First-principles data

formula & symmetry & case & method & remark & result \\
\hline
GaAs & - & iron interstitial defect, charge +1, spin 3/2, about C3v symmetry, nucleus: Ga with 4 As at 2.39 to 2.50 Å and 1 Fe at 2.62 Å, 2.62 Å from the atom with the most spin & DD-PBE0 on HSE06 geometries & the isotropic part lacks core polarization & ⁶⁹Ga isotropic hyperfine coupling -18.5 MHz; dipolar hyperfine coupling T(⁶⁹Ga) (A∥ = A_iso + 2T) -0.50 MHz \\
hydroxylated β-Ga2O3(010), with 5.8 terminal OH and 5.8 bridging OH per nm² & - & Ga atom (in CH3Ga; bonded to C, and to 4 O of the surface) of the adsorbed product of the step O-H* + O-GaMe2* → (O)2GaMe* + CH4 (earlier: GaMe3 binds at O-H and loses Me as CH4), coverage 0.73 per nm² & HSE06 ΔSCF on r²SCAN+rVV10 geometries & its lab check passed, but had no case like this; the product may have lower forms & Ga 2p3/2 core-level shift with respect to the substrate line -0.40 eV \\
overall reaction Ni(CH2CHCH2)2(g) + 4 SiH2I2(g) = NiSi2(s) + 2 SiI4(g) + 2 CH3CHCH2(g) + 3 H2(g) & - & - & rev-vdW-DF2 & this method missed its lab check, putting depositions too far uphill & E_elec(products) − E_elec(reactants) -3.07 eV; Gibbs free energy change at 200 °C for gaseous reactants and products each at 1 bar -3.85 eV; Gibbs free energy change at 300 °C for gaseous reactants and products each at 1 bar -4.03 eV; Gibbs free energy change at 400 °C for gaseous reactants and products each at 1 bar -4.21 eV \\
a shorted capacitor of polar (Pca21) Hf0.5Zr0.5O2 (001) between W(110) electrodes & - & 8 cation planes thick, ordered alloy, bcc W strained to fit the film, abrupt single-domain model, polarization counted from cubic fluorite, polarized from bottom to top, with one added H atom between cation planes 2 and 3 from the bottom, one per 79 Å², neutral cell, planes counted from the interface that the polarization points away from & r²SCAN+rVV10 & not checked against measurements & local band energy relative to E_F in cation plane 7, with the defect minus without -0.08 eV; local band energy relative to E_F in cation plane 8, with the defect minus without 0.00 eV \\
wurtzite-type Al0.75Sc0.25N containing Hf at 6.25% of cation sites and charge-balancing cation vacancies at 2.08% of cation sites & - & (0001) layer under equibiaxial strain of -3%, one Al32Sc12Hf3N48 special quasi-random cell, domain-wall-free polarity inversion through the h-BN-like layered structure & r²SCAN+rVV10 & - & mean anion travel with respect to the cation sublattice 1.136 Å; path-averaged effective charge of an anion -2.93 e \\
corundum (Al2O3) & - & carbon at the oxygen position complexed with zirconium at the aluminum position, charge 0, spin 1/2, about C1 symmetry, nucleus: Al with 5 O at 1.87 to 2.05 Å and 1 C at 1.92 Å, 1.92 Å from the atom with the most spin & hybrid DFT (HSE06) & the isotropic part lacks core polarization & ²⁷Al isotropic hyperfine coupling constant -35.3 MHz; ²⁷Al dipolar hyperfine coupling b (A_∥ = a_iso + 2b) 0.54 MHz \\
BN & F-43m, #216 & carbon at the nitrogen position, spin-polarized, total moment 0 μB at charge state +1 and 1 μB at charge state 0 & HISS & such values missed their lab check & E(q = +1, R_eq of q = 0) − E(q = +1, R_eq of q = +1) 0.92 eV; Huang–Rhys factor for lattice relaxation after the charge-state change 0 → +1, evaluated in charge state +1 10; ħΩ (charge +1, +1/0 configuration coordinate) 85 meV; E(q = 0, R_eq of q = +1) − E(q = 0, R_eq of q = 0) 1.24 eV; Huang–Rhys factor for lattice relaxation after the charge-state change +1 → 0, evaluated in charge state 0 12; ħΩ (charge 0, +1/0 configuration coordinate) 100 meV \\
SiO2/4H-SiC(11-20) & - & Si vacancy (charge +1; spin moment 1 μB; 6.8 Å into the 4H-SiC from the interface; nearest its centre are C at 0.5 Å, C at 1.7 Å and C at 1.7 Å) in a stack & PBEsol on HSE06 geometries & atoms' shifts narrowly missed their lab check; one small model of the interface; atoms move off their sites & defect-induced Si 2p BE shift without final-state effects (mean of 2 atoms 3.1 Å from the defect center, higher signed value of the 2 site types there) 0.95 eV; defect-induced initial-state C 1s core-level shift for one atom 3.1 Å from the defect center 0.55 eV; defect-induced initial-state Si 2p core-level shift for one atom 3.2 Å from the defect center 0.80 eV \\
gas-phase dissociative ionization e⁻ + Zr(OMe)4(NCMe) → Zr(OMe)3(NCMe) + OCH3⁺ (rearranged) + 2 e⁻ & - & NCMe: acetonitrile & r²SCAN-D4//ωB97X-D3(BJ) & not checked against measurements & thermochemical threshold at 0 K 11.25 eV \\
wurtzite Al0.67Sc0.33N(0001) capacitor with short-circuited W(110) electrodes & - & 8 cation planes thick, ordered alloy with zigzag chains of the rarer cation, bcc W strained to fit the film, abrupt single-domain model, with 1/3 N added for each outermost cation at its top interface, polarized away from the top interface, at the interface that the polarization points toward & r²SCAN+rVV10 & not checked against measurements & interfacial separation (outermost film cations to first electrode plane) 2.61 Å; Δz_buckling (first electrode layer) 0.42 Å; electrode Bader charge (half nearest the interface) -3.64 e/nm²; average net Bader charge of the outermost N in the film -2.21 e; maximum protrusion of film nitrogen beyond the film's outermost cations -0.30 Å \\
Si3Ge:Al (P-4m2, [Al] = 1.9×10²⁰ cm⁻³, 0.521% of Si sites) & - & ordered alloy host, neutral dopants in a periodic supercell, site with 2 Si and 2 Ge neighbors, lattice fixed at undoped r2SCAN values, C_2v site, without spin-orbit coupling & LAK on r²SCAN geometries & not checked against measurements; another form is close in energy, and other methods may prefer it & undoped-host energy of the Γ–Z conduction valley 0.33 of the way from Γ toward Z, measured from the CBM 0.156 eV; doped-minus-undoped energy of the conduction valley at 0.33 of the way from Γ to Z relative to the conduction band edge 0.002 eV \\
a free-standing (100) film of 6 cation layers cut from polar orthorhombic (Pca21) HfO2 & - & polar axis c, 1×2 cell, bare, doped with 2 Sc for Hf and 1 O vacancy per 51 Å² cell, dopants in the outermost cation layer & one-shot HSE06 on r²SCAN+rVV10 orbitals and geometries & not checked against measurements & energy of solution of Sc from cubic bixbyite Sc2O3, releasing monoclinic HfO2 0.005 eV per Sc \\